{"formula": "rhombohedral Fe3Nb3Si2", "sg": "R-3m", "xc": "r²SCAN", "ΔEf [eV per atom]": -0.4}
{"formula": "triclinic W4Y9LiO24", "sg": "P-1", "xc": "r²SCAN", "calculated band gap [eV]": 1.8}
{"formula": "cubic Cu3Mn", "sg": "Pm-3m", "xc": "r²SCAN", "maximum magnetic moment on an individual atom [μ_B]": 3.94, "magnetisation μ0M [T]": 0.00, "absolute spin polarisation at the Fermi level [%]": 0.00, "min(E_non-FM) − EFM [meV per magnetic atom]": -58}
{"formula": "monoclinic GaZnMgBr7(11-1) surface", "sg": "Cc", "xc": "r²SCAN", "surface energy per unit area [J m⁻²]": 0.1}